DFT results

According to r²SCAN with half a core hole, an O atom (neighbours Ga at 1.80 Å (which has 4 O), Ga at 1.81 Å (4 O)) in amorphous InGaZnO_x (In/Ga/Zn molar ratio 1/4/1) (defect-free, quenched sample 4, rearranged to a lower form, 1 eV broadening, energy scale calibrated to ZnO's measured peak) (remark: not checked against measurements; a learned potential made the glass) has an oxygen K-edge photoabsorption cross section at peak 1 of 2 of 1.17 Mb and a σ_abs at O K-edge peak 2 of 2 of 0.91 Mb.
At the r²SCAN with a full core hole level, an O atom (of a hydroxyl; neighbours Ga at 2.01 Å (which has 5 O), In at 2.18 Å (6 O), In at 2.38 Å (6 O); H at 0.972 Å; 0.97 Å from the defect) at interstitial H (charge +1; as a hydroxyl; nearest metals Ga at 2.5 Å, In at 2.6 Å, In at 2.8 Å, In at 2.8 Å and In at 3.1 Å) in amorphous InGaZnO_x (In/Ga/Zn molar ratio 2/3/1) (1 eV broadening, energy scale calibrated to ZnO's measured peak) (remark: not checked against measurements; a learned potential made the glass) shows an oxygen K-edge photoabsorption cross section at peak 1 of 2 of 1.60 Mb and a σ_abs at O K-edge peak 2 of 2 of 0.93 Mb.
According to r²SCAN with half a core hole, an O atom (neighbours Ga at 1.86 Å (which has 4 O), Zn at 1.94 Å (4 O), In at 2.14 Å (5 O)) in amorphous InGaZnO_x (In/Ga/Zn molar ratio 1/3/2) (defect-free, quenched sample 5, 1 eV broadening, energy scale calibrated to ZnO's measured peak) (remark: not checked against measurements; a learned potential made the glass) has an oxygen K-edge photoabsorption cross section at peak 1 of 3 of 0.99 Mb, a σ_abs at O K-edge peak 2 of 3 of 1.16 Mb and a σ_abs at the 3rd of 3 O K-edge peaks of 0.47 Mb.
According to r²SCAN with a full core hole, an O atom (neighbours Ga at 1.96 Å (which has 4 O), In at 2.09 Å (5 O), In at 2.17 Å (5 O), Zn at 2.25 Å (5 O); 1.8 Å from the defect) at an O vacancy (charge +2; the missing O was bonded to 2 In and 1 Ga; nearest metals In at 2.0 Å, Ga at 2.1 Å, Ga at 2.5 Å, In at 2.7 Å and Ga at 3.3 Å) in amorphous InGaZnO4 (cooled at 3 K/ps) (1 eV broadening, energy scale calibrated to ZnO's measured peak) (remark: not checked against measurements; a learned potential made the glass) has an oxygen K-edge photoabsorption cross section at peak 1 of 2 of 1.37 Mb and a σ_abs at O K-edge peak 2 of 2 of 0.67 Mb.
At the r²SCAN with a full core hole level, an O atom (neighbours Ga at 1.88 Å (which has 4 O), In at 2.09 Å (6 O), In at 2.28 Å (5 O)) in amorphous In-Ga-Zn oxide (In:Ga:Zn = 3:2:1) (defect-free, quenched sample 5, 1 eV broadening, energy scale calibrated to ZnO's measured peak) (remark: not checked against measurements; a learned potential made the glass) shows an oxygen K-edge photoabsorption cross section at peak 1 of 2 of 1.19 Mb and a σ_abs at O K-edge peak 2 of 2 of 0.76 Mb.
At the r²SCAN with a full core hole level, an O atom (neighbours Ga at 1.85 Å (which has 4 O), Ga at 1.94 Å (4 O), Ga at 2.00 Å (5 O), Zn at 2.13 Å (4 O); 3.28 Å from the defect) at an O vacancy (charge +2; the missing O was bonded to 2 Ga and 1 Zn; nearest metals Ga at 2.7 Å, Ga at 3.2 Å, Ga at 3.3 Å, Zn at 3.4 Å and Ga at 3.5 Å) in amorphous Ga-Zn mixed oxide with a molar Ga-to-Zn ratio of 1:1 (1 eV broadening, energy scale calibrated to ZnO's measured peak) (remark: not checked against measurements; a learned potential made the glass; includes a lasting rearrangement of the glass) shows an oxygen K-edge photoabsorption cross section at peak 1 of 3 of 1.67 Mb, a σ_abs at O K-edge peak 2 of 3 of 0.73 Mb and a σ_abs at the 3rd of 3 O K-edge peaks of 0.71 Mb.
At the LAK with a full core hole on r²SCAN geometries level, the mean spectrum of 8 random O atoms in amorphous Ga-Zn mixed oxide with a molar Ga-to-Zn ratio of 1:5 (defect-free, quenched sample 5, 1 eV broadening, energy scale calibrated to ZnO's measured peak) (remark: not checked against measurements; a learned potential made the glass) shows an oxygen K-edge photoabsorption cross section at peak 1 of 2 of 0.94 Mb and a σ_abs at O K-edge peak 2 of 2 of 0.93 Mb.
According to LAK with a full core hole on r²SCAN geometries, an O atom (neighbours Ga at 1.84 Å (which has 4 O), Ga at 1.94 Å (6 O), Ga at 2.02 Å (6 O), Ga at 2.22 Å (5 O)) in amorphous-phase Ga2O3 (defect-free, quenched sample 8, 1 eV broadening, energy scale calibrated to ZnO's measured peak) (remark: not checked against measurements; a learned potential made the glass) has an oxygen K-edge photoabsorption cross section at peak 1 of 2 of 1.44 Mb and a σ_abs at O K-edge peak 2 of 2 of 0.78 Mb.
At the r²SCAN with half a core hole level, an O atom (neighbours Zn at 1.85 Å (which has 3 O), Zn at 2.02 Å (4 O), Zn at 2.02 Å (4 O), In at 2.14 Å (5 O)) in amorphous In-Ga-Zn oxide (In:Ga:Zn = 1:1:2) (defect-free, quenched sample 7, rearranged to a lower form, 1 eV broadening, energy scale calibrated to ZnO's measured peak) (remark: not checked against measurements; a learned potential made the glass) shows an oxygen K-edge photoabsorption cross section at peak 1 of 3 of 0.96 Mb, a σ_abs at O K-edge peak 2 of 3 of 1.11 Mb and a σ_abs at the 3rd of 3 O K-edge peaks of 0.62 Mb.
According to r²SCAN with a full core hole, an O atom (neighbours Ga at 1.89 Å (which has 4 O), Ga at 1.92 Å (4 O), Zn at 2.07 Å (4 O), Zn at 2.25 Å (4 O)) in amorphous Ga-Zn oxide (Ga:Zn = 1:2) (defect-free, quenched sample 2, 1 eV broadening, energy scale calibrated to ZnO's measured peak) (remark: not checked against measurements; a learned potential made the glass) has an oxygen K-edge photoabsorption cross section at peak 1 of 2 of 1.47 Mb and a σ_abs at O K-edge peak 2 of 2 of 0.42 Mb.
At the r²SCAN with half a core hole level, an O atom (neighbours Ga at 1.82 Å (which has 4 O), Ga at 1.84 Å (4 O), Zn at 1.99 Å (4 O)) in amorphous Ga-Zn mixed oxide with a molar Ga-to-Zn ratio of 5:1 (defect-free, quenched sample 5, 1 eV broadening, energy scale calibrated to ZnO's measured peak) (remark: not checked against measurements; a learned potential made the glass) shows an oxygen K-edge photoabsorption cross section at peak 1 of 5 of 1.35 Mb, a σ_abs at O K-edge peak 2 of 5 of 1.36 Mb, a σ_abs at the 3rd of 5 O K-edge peaks of 0.59 Mb, an O K-edge XAS peak cross-section (peak 4 of 5) of 0.49 Mb and an O K-edge XAS peak cross-section (peak 5 of 5) of 0.42 Mb.
At the r²SCAN with half a core hole level, an O atom (neighbours Ga at 1.83 Å (which has 4 O), Ga at 1.91 Å (5 O), In at 2.07 Å (6 O)) in amorphous InGaZnO_x (In/Ga/Zn molar ratio 2/1/1) (defect-free, quenched sample 6, 1 eV broadening, energy scale calibrated to ZnO's measured peak) (remark: not checked against measurements; a learned potential made the glass) shows an oxygen K-edge photoabsorption cross section at peak 1 of 2 of 1.39 Mb and a σ_abs at O K-edge peak 2 of 2 of 0.84 Mb.